First-principles data

Q: What does r2SCAN+rVV10 give for C10H8N8Pt (space group C2/c)?
A: The ⟨V_Bader⟩(Pt) is 19.7 Å^3, the ⟨V_Bader⟩(C) is 10.2 Å^3, the ⟨V_Bader⟩(N) is 13.7 Å^3 and the ⟨V_Bader⟩(H) is 5.8 Å^3.

Task: estimate the r2SCAN+rVV10 result for Cs2Hg3Cl8 (space group C2/m).
Answer: ⟨V_Bader⟩(Cs) 37.3 Å^3, ⟨V_Bader⟩(Hg) 23.3 Å^3 and ⟨V_Bader⟩(Cl) 32.4 Å^3

Task: estimate the r2SCAN result for Y4BiN3 (space group P6_3/mmc).
Answer: ⟨V_Bader⟩(Y) 14.4 Å^3, ⟨V_Bader⟩(Bi) 34.8 Å^3 and ⟨V_Bader⟩(N) 16.8 Å^3

Q: What does r2SCAN+rVV10 give for TiSnS4 (space group C2/m)?
A: The ⟨V_Bader⟩(Ti) is 8.9 Å^3, the ⟨V_Bader⟩(Sn) is 14.0 Å^3 and the ⟨V_Bader⟩(S) is 26.5 Å^3.

Task: estimate the r2SCAN result for Ca2Ni2Zn15 (space group R-3m).
Answer: ⟨V_Bader⟩(Ca) 13.8 Å^3, ⟨V_Bader⟩(Ni) 14.6 Å^3 and ⟨V_Bader⟩(Zn) 15.6 Å^3

Task: estimate the r2SCAN+rVV10 result for LiRaPo2 (space group P4/nmm).
Answer: ⟨V_Bader⟩(Li) 4.2 Å^3, ⟨V_Bader⟩(Ra) 33.9 Å^3 and ⟨V_Bader⟩(Po) 52.0 Å^3

Task: estimate the r2SCAN+rVV10 result for AgCdSb (space group F-43m).
Answer: ⟨V_Bader⟩(Ag) 20.0 Å^3, ⟨V_Bader⟩(Cd) 20.9 Å^3 and ⟨V_Bader⟩(Sb) 30.3 Å^3

Q: What does r2SCAN give for Ir2ZnSi (space group Fm-3m)?
A: The ⟨V_Bader⟩(Ir) is 17.3 Å^3, the ⟨V_Bader⟩(Zn) is 8.8 Å^3 and the ⟨V_Bader⟩(Si) is 9.0 Å^3.

Q: What does r2SCAN give for Ba2Pd4InGe3 (space group P-4m2)?
A: The ⟨V_Bader⟩(Ba) is 24.8 Å^3, the ⟨V_Bader⟩(Pd) is 22.0 Å^3, the ⟨V_Bader⟩(In) is 20.5 Å^3 and the ⟨V_Bader⟩(Ge) is 20.0 Å^3.

Q: What does r2SCAN give for Mg2Pt8As (space group P4/mmm)?
A: The ⟨V_Bader⟩(Mg) is 4.9 Å^3, the ⟨V_Bader⟩(Pt) is 18.6 Å^3 and the ⟨V_Bader⟩(As) is 12.9 Å^3.

Task: estimate the r2SCAN result for NaSmS2 (space group R-3m).
Answer: ⟨V_Bader⟩(Na) 9.5 Å^3, ⟨V_Bader⟩(Sm) 17.6 Å^3 and ⟨V_Bader⟩(S) 33.9 Å^3

Task: estimate the r2SCAN+rVV10 result for Cs2PaNpSe6 (space group Fm-3m).
Answer: ⟨V_Bader⟩(Cs) 37.4 Å^3, ⟨V_Bader⟩(Pa) 19.7 Å^3, ⟨V_Bader⟩(Np) 19.9 Å^3 and ⟨V_Bader⟩(Se) 36.5 Å^3